Computed values

compound; symmetry; functional; real dielectric function ε1(633 nm); imaginary permittivity ε″ at 633 nm
CeRu2Si2; I4/mmm; DFT-r2SCAN; 6.1; 17
tetragonal Hf₂Ni₂Ag; P4/mbm; DFT-r2SCAN; 2.5; 20